rhombohedral HgZnSeTe (space group R3m) by HSE06 → ΔHf -0.45 eV atom⁻¹
BaAsH (space group R3m) by PBEsol → orientationally averaged effective hole mass (harmonic average) 0.258 m0, shear modulus (VRH average) 17.70 GPa, Hill Young's modulus EH 44.95 GPa, elastic stiffness c11 61.24 GPa, elastic stiffness c12 21.64 GPa
Sr2GaSi (space group C2) by MACE-MPA-0 (machine-learned potential) → mean atomic volume 29.4 A^3/atom
orthorhombic magnesium lead tin telluride Mg2PbSnTe4 (space group Pmm2) by PBEsol (remark: doubtful) → average electron effective mass 0.24 m0
trigonal InGa3Te2S2 (space group P3m1) by optPBE-vdW → mean atomic volume 28.6 A^3/atom
orthorhombic francium cesium copper bromide Fr2Cs2CuBr3 (space group Cmmm) by r2SCAN (remark: doubtful) → orientationally averaged effective hole mass (harmonic average) 2.026 m0
Rb4H3I (space group Pm-3m) by PET-OMAD-S (machine-learned potential) → bulk modulus K 14 GPa
tetragonal Ca-Ag-Sn compound CaAg2Sn (space group P4/mmm) by r2SCAN → c-axis resistivity–mean free path product 7.084 10⁻¹⁶ Ω m²
NiAs-type BeSe by SevenNet-l3i5+D3(BJ) (machine-learned potential) → mean atomic volume 14.2 A^3/atom
hexagonal Zr-Cu-Sn compound ZrCuSn (space group P-6m2) by rSCAN → ΔHf -0.38 eV atom⁻¹
rhombohedral tantalum niobium carbide TaNb2C2 (space group R-3m) by HSE06 (remark: doubtful: it includes the strain energy of another functional's geometry) → ΔHf -0.73 eV atom⁻¹
CsBe2Cl5 (space group C2) by PET-OMat-S (machine-learned potential) → bulk modulus K 11 GPa
Ga2Al3As2Sb3 (space group R3m), at 1.5 GPa by optB88-vdW → computed minimum direct energy gap 0.386 eV
orthorhombic tungsten aluminum selenide WAlSe4 (space group Cmmm) by r2SCAN → ΔHf -0.38 eV atom⁻¹
monoclinic Ta2Ti4CN2 (space group C2) by r²SCAN+SOC → mean atomic volume 12.8 A^3/atom
monoclinic molybdenum platinum sulfide MoPt2S6 (space group C2/m) by r²SCAN+rVV10 → average Mo-site bond length (6 nearest neighbors) 2.461 Å
In4P2NSb (space group Pmm2) by PBEsol → mean atomic volume 24.3 A^3/atom
monoclinic In2Ga2AlAs4P (space group Cm) by PBEsol → empirical Vickers hardness estimate 5.432 GPa, longitudinal acoustic velocity (polycrystalline average) 4.779 km/s, aggregate shear-wave velocity VS 2.685 km/s, Debye temperature from elastic constants 307.6 K
rhombohedral gallium aluminum nitride GaAl4N5 (space group R3m) by PET-OMat-S (machine-learned potential) → shear modulus (VRH average) 120.6 GPa, Hill Young's modulus EH 297.6 GPa, elastic stiffness c11 380.8 GPa, elastic stiffness c12 105.5 GPa, elastic stiffness c13 72.33 GPa, elastic stiffness c33 414.3 GPa
wurtzite SiGe (space group P6_3mc) by Tersoff (force field) → wavenumber of the lowest-lying optical phonon at the Brillouin zone centre (negative if imaginary) 126.1 cm-1
trigonal magnesium mercury zinc sulfide Mg2HgZnS4 (space group P3m1) by HSE06 → mean atomic volume 22.8 A^3/atom
tetragonal potassium chloride KCl2 (space group I4/mmm), using the RbCl2 cell parameters by PBEsol → wavenumber of the lowest-lying optical phonon at the Brillouin zone centre (negative if imaginary) 30.75 cm-1
Sr2Mg2Ag2Si3Ge (space group C2) by HSE03 → computed energy gap 0.00 eV
tetragonal Ba-Au-Ga compound BaAu3Ga (space group I4mm) by PBEsol → ΔHf -0.54 eV atom⁻¹
orthorhombic vanadium tungsten carbide V2W3C5 (space group Amm2) by PBEsol → density of states within about 0.2 eV of the Fermi energy 0.602 states/eV per atom, shear modulus (VRH average) 223.3 GPa, Hill Young's modulus EH 554.4 GPa, νH 0.241, longitudinal acoustic velocity (polycrystalline average) 7.358 km/s, aggregate shear-wave velocity VS 4.298 km/s
cubic V-Hg compound V3Hg (space group Pm-3n) by rMS-RPBEl → computed energy gap 0.00 eV
tetragonal calcium silver indium silicide CaAgInSi2 (space group I-4m2) by mBEEF → ΔHf -0.14 eV atom⁻¹
tetragonal potassium sodium gold oxide K2NaAuO (space group P4/mmm) by PBEsol → Debye temperature from elastic constants 211.9 K
monoclinic RuAsSe (space group P2_1/c) by r2SCAN → mean atomic volume 17.7 A^3/atom
hexagonal Zr-Pt-Pd-Zn compound Zr3Pt2PdZn3 (space group P-62m) by r²SCAN+SOC → ΔHf -0.83 eV atom⁻¹
cubic Zn-Li compound ZnLi3 (space group Pm-3m), using the ZnAg3 cell parameters by HSE06 → computed energy gap 0.00 eV
In2AlAs3 (space group Cmc21) by vdW-DF3-opt1 → computed minimum direct energy gap 0.344 eV